DFT (PBEsol) run on BiScO3 (bismuth scandium oxide) (space group P4mm, no. 99) finished: ρ_calc = 7.038 g/cm³, mean nearest-neighbour distance = 2.057 Å, unit-cell parameter a = 3.802 Å, c-axis length = 4.928 Å, mean bond length between the Sc site and its 6 nearest neighbours = 2.190 Å
DFT (PBE) run on LaScAl2O6 (space group R32, no. 155) finished: ρ_calc = 5.270 g/cm³, mean nearest-neighbour distance = 1.977 Å, unit-cell parameter a = 5.296 Å, c-axis length = 12.99 Å, mean bond length between the Sc site and its 3 nearest neighbours = 2.111 Å
r2SCAN meta-GGA run on NaNb2O5 (space group Cmmm, no. 65) finished: ρ_calc = 4.907 g/cm³, mean nearest-neighbour distance = 2.076 Å, unit-cell parameter a = 4.067 Å, lattice parameter b = 12.31 Å, c-axis length = 3.902 Å, mean bond length between the Nb site and its 5 nearest neighbours = 1.984 Å
DFT (PBEsol) run on Al4SbAs3 (space group Pmm2) finished: ρ_calc = 3.865 g/cm³, mean nearest-neighbour distance = 2.487 Å, unit-cell parameter a = 4.102 Å, lattice parameter b = 8.213 Å, c-axis length = 5.796 Å, mean bond length between the Sb site and its 4 nearest neighbours = 2.628 Å
DFT (PBEsol) run on LuCu5 (space group F-43m), -1% biaxial strain in the (001) plane finished: ρ_calc = 10.08 g/cm³, mean nearest-neighbour distance = 2.537 Å, shortest center-to-vertex distance in the Cu coordination polyhedron = 2.388 Å, distance from Cu to its farthest first-shell neighbor = 2.976 Å, lattice strain Δd/d0 of the (001) planes = 1.201 %
DFT (PBEsol) run on GaBP2 (space group P-4m2, no. 115) finished: ρ_calc = 3.823 g/cm³, mean nearest-neighbour distance = 2.103 Å, unit-cell parameter a = 3.472 Å, c-axis length = 5.134 Å, mean bond length between the Ga site and its 4 nearest neighbours = 2.291 Å
DFT (PBEsol) run on LaGa2N3 (space group P-3m1, no. 164) finished: ρ_calc = 7.377 g/cm³, mean nearest-neighbour distance = 2.246 Å, unit-cell parameter a = 3.263 Å, c-axis length = 7.819 Å, mean bond length between the Ga site and its 6 nearest neighbours = 2.212 Å
DFT (PBEsol) run on Cd3HgSe4 (space group Pm) finished: ρ_calc = 6.263 g/cm³, mean nearest-neighbour distance = 2.633 Å, unit-cell parameter a = 7.037 Å, lattice parameter b = 4.315 Å, c-axis length = 7.453 Å, interaxial angle β in the conventional cell = 90.00 degrees
DFT (PBE) run on Be4TeSe7 (space group F-43m, no. 216) finished: ρ_calc = 4.044 g/cm³, mean nearest-neighbour distance = 2.272 Å, unit-cell parameter a = 10.56 Å, mean first-shell distance ⟨R⟩ for the Se site = 2.228 Å
DFT (PBE) run on In3Ga2SbN6 (space group P3m1, no. 156) finished: ρ_calc = 6.312 g/cm³, mean nearest-neighbour distance = 2.086 Å, unit-cell parameter a = 3.459 Å, c-axis length = 17.51 Å, mean bond length between the Sb site and its 4 nearest neighbours = 2.321 Å
DFT (PBEsol) run on TiN (titanium(III) nitride) (space group P63/mmc, no. 194) finished: ρ_calc = 5.328 g/cm³, mean nearest-neighbour distance = 2.131 Å, unit-cell parameter a = 2.943 Å, c-axis length = 5.143 Å, mean bond length between the Ti site and its 6 nearest neighbours = 2.131 Å [experiment: TiN (Fm-3m): density = 5.43 g/cm³ (theoretical (fully dense) value)]
r2SCAN meta-GGA run on NaH2P3O9 (space group P-1, no. 2) finished: ρ_calc = 2.862 g/cm³, mean nearest-neighbour distance = 1.455 Å, unit-cell parameter a = 6.735 Å, lattice parameter b = 7.304 Å, c-axis length = 7.566 Å, mean first-shell distance ⟨R⟩ for the P site = 1.609 Å
DFT (PBEsol) run on TaTi3Zn2Si2 (space group C2/m, no. 12) finished: ρ_calc = 7.285 g/cm³, mean nearest-neighbour distance = 2.722 Å
rVV10 run on CdSn5S6 (space group Cmm2) finished: ρ_calc = 4.739 g/cm³, mean nearest-neighbour distance = 2.694 Å, unit-cell parameter a = 7.193 Å, lattice parameter b = 21.54 Å, c-axis length = 4.063 Å, mean bond length between the S site and its 4 nearest neighbours = 2.801 Å
r2SCAN+rVV10 run on Pb4SSe3 (space group P4/mmm, no. 123) finished: ρ_calc = 8.026 g/cm³, mean nearest-neighbour distance = 3.025 Å, unit-cell parameter a = 4.311 Å, c-axis length = 12.22 Å, shortest distance between lead and a neighbouring atom = 2.994 Å
DFT (PBE) run on K2TaNbO6 (space group P-31c, no. 163) finished: ρ_calc = 4.699 g/cm³, mean nearest-neighbour distance = 2.138 Å, unit-cell parameter a = 5.480 Å, c-axis length = 12.18 Å, mean bond length between the K site and its 4 nearest neighbours = 2.736 Å
DFT (PBEsol) run on CsPbI2Br perovskite (space group P4/mmm, no. 123) finished: ρ_calc = 4.843 g/cm³, mean nearest-neighbour distance = 3.287 Å, unit-cell parameter a = 6.278 Å, c-axis length = 5.862 Å, shortest distance between lead and a neighbouring atom = 2.931 Å
DFT (PBE) run on bcc elemental tantalum finished: ρ_calc = 16.40 g/cm³, mean nearest-neighbour distance = 2.876 Å, unit-cell parameter a = 3.321 Å, mean bond length between the Ta site and its 8 nearest neighbours = 2.876 Å [experiment: density = 16.6 g/cm³ (cubic), a = 3.304 Å]
rev-vdW-DF2 run on PbGeO2 (space group Cm, no. 8) finished: ρ_calc = 7.368 g/cm³, mean nearest-neighbour distance = 1.999 Å, unit-cell parameter a = 4.974 Å, lattice parameter b = 4.861 Å, c-axis length = 11.63 Å, interaxial angle β in the conventional cell = 91.32 degrees
DFT (PBEsol) run on SrCaHfNbO6 (space group I-4, no. 82) finished: ρ_calc = 6.419 g/cm³, mean nearest-neighbour distance = 2.124 Å, unit-cell parameter a = 5.607 Å, c-axis length = 8.147 Å, mean bond length between the Nb site and its 6 nearest neighbours = 2.016 Å
DFT (PBEsol) run on Sb2AlP3 (space group P3m1) finished: ρ_calc = 3.756 g/cm³, mean nearest-neighbour distance = 2.476 Å, unit-cell parameter a = 3.803 Å, c-axis length = 12.83 Å, mean bond length between the Sb site and its 4 nearest neighbours = 2.817 Å
DFT (PBEsol) run on La2MnAlO6 (space group P4/mmm, no. 123) finished: ρ_calc = 6.849 g/cm³, mean nearest-neighbour distance = 2.050 Å, unit-cell parameter a = 3.818 Å, c-axis length = 7.579 Å, mean bond length between the Mn site and its 6 nearest neighbours = 1.916 Å
DFT (PBEsol) run on Hf3VO8 (space group Cmmm) finished: ρ_calc = 9.780 g/cm³, mean nearest-neighbour distance = 2.111 Å, unit-cell parameter a = 7.005 Å, lattice parameter b = 9.891 Å, c-axis length = 3.502 Å, mean bond length between the V site and its 8 nearest neighbours = 2.095 Å
rVV10 run on Sn4SSeTe2 (space group Pm) finished: ρ_calc = 5.593 g/cm³, mean nearest-neighbour distance = 2.812 Å, unit-cell parameter a = 4.747 Å, lattice parameter b = 4.342 Å, c-axis length = 12.12 Å, interaxial angle β in the conventional cell = 90.35 degrees